DFT results

Compound, Symmetry, Case, Theory, Remark, Result
HfSiO₄, "I4₁/amd, No. 141", "pair made of La substituting for Hf and a vacancy on the O sublattice (La_Hf–V_O), charge -1, atom: Hf with 7 O at 2.07 to 2.26 Å, 2.3 Å from the defect", PBEsol ΔSCF on r2SCAN geometries, "such values missed their lab check, which had only other elements; the frozen core may make Hf's shifts 10 to 20% too large", Hf 4f XPS chemical shift relative to the defect-free host -0.63 eV
monolayer WS₂ capped with amorphous HfO₂, -, Hf atom (bonded to 1 F at 1.91 Å and 6 O at 2.00 to 2.70 Å; bonded to the added F; 3.2 Å into the amorphous HfO2 from the interface) at an O dangling bond (backed by one Hf) with F in place of the O (charge 0; 1.5 Å into the amorphous HfO2 from the interface) in a stack, HSE06 ΔSCF on HSE06+D3(BJ) geometries, atoms' shifts narrowly missed their lab check; one small model of the interface; the frozen core made Hf's shifts 21% too large in test molecules, change in the same atom's Hf 4f binding energy on introducing the defect 0.35 eV
Hf0.5Zr0.5O2/SiO2 on Si(001), -, Hf atom (bonded to 5 O at 1.91 to 2.18 Å; 3.5 Å from the defect's centre; 2.8 Å into the amorphous Hf0.5Zr0.5O2 from the SiO2/Hf0.5Zr0.5O2 interface nearest the channel's lower face) at interstitial H (charge +1; 1.0 Å into the amorphous Hf0.5Zr0.5O2 from the SiO2/Hf0.5Zr0.5O2 interface nearest the channel's lower face) in a stack, PBEsol ΔSCF on HSE06 geometries, "atoms' shifts narrowly missed their lab check; one small model of the interface; without the defect, a final state kept from drawing electrons into an empty level; a final state kept from drawing electrons into an empty level; the frozen core made Hf's shifts 21% too large in test molecules", "change in the same atom's Hf 4f binding energy on introducing the defect 0.16 eV; initial-state Hf 4f binding energy shift relative to the same atom in the defect-free structure 0.19 eV; screening part of the defect-induced Hf 4f core-level shift (same atom, with vs. without the defect) -0.03 eV"
amorphous SiO₂ with an orthorhombic Hf₀.₅Zr₀.₅O₂(100) overlayer, -, Hf atom (bonded to 6 O at 1.94 to 2.59 Å and 1 Si at 2.96 Å; 2.0 Å from the defect's centre; 1.3 Å into the orthorhombic Hf0.5Zr0.5O2 from the interface) at an O vacancy (charge 0; 0.4 Å into the orthorhombic Hf0.5Zr0.5O2 from the interface) in a stack, PBEsol ΔSCF on HSE06 geometries, atoms' shifts narrowly missed their lab check; one small model of the interface; the alloy is an ordered stand-in; the frozen core made Hf's shifts 21% too large in test molecules, "change in the same atom's Hf 4f binding energy on introducing the defect -0.21 eV; initial-state Hf 4f binding energy shift relative to the same atom in the defect-free structure 0.00 eV; screening part of the defect-induced Hf 4f core-level shift (same atom, with vs. without the defect) -0.21 eV"
HfZrO₄, "Pc, No. 7", "pair made of Ta substituting for Hf and interstitial O (Ta_Hf–Oᵢ), polar orthorhombic phase, Hf and Zr in alternate (001) planes, charge -1, atom: Hf with 8 O at 2.05 to 2.36 Å, 4.2 Å from the defect", r2SCAN ΔSCF, "such values missed their lab check, which had only other elements; the frozen core may make Hf's shifts 10 to 20% too large", "Hf 4f XPS chemical shift relative to the defect-free host -0.08 eV; initial-state component of the hafnium 4f XPS chemical shift, referenced to the defect-free host -0.02 eV; final-state contribution to the Hf 4f core-level shift relative to the perfect crystal -0.06 eV"
monolayer MoS₂ capped with amorphous HfO₂, -, Hf atom (bonded to 5 O at 1.90 to 2.12 Å; 2.2 Å from the defect's centre; 5.2 Å into the amorphous HfO2 from the interface) at an O vacancy (charge +2; 3.1 Å into the amorphous HfO2 from the interface) in a stack, r2SCAN ΔSCF on HSE06+D3(BJ) geometries, atoms' shifts narrowly missed their lab check; one small model of the interface; the frozen core made Hf's shifts 21% too large in test molecules, change in the same atom's Hf 4f binding energy on introducing the defect 0.78 eV
non-crystalline HfO₂ layer over a non-crystalline InGaZn₄O₇ underlayer, -, Hf atom (bonded to 5 O at 2.03 to 2.46 Å and 1 N at 2.08 Å; bonded to the added N; 0.3 Å into the amorphous HfO2 from the interface) at an O vacancy with added N (charge -1; 0.9 Å into the amorphous InGaZn4O7 from the interface) in a stack, r2SCAN ΔSCF on HSE06 geometries, atoms' shifts narrowly missed their lab check; one small model of the interface; the frozen core made Hf's shifts 21% too large in test molecules, Hf 4f chemical shift from the average binding energy in the bulk-like region of the amorphous HfO₂ in the absence of the defect -0.45 eV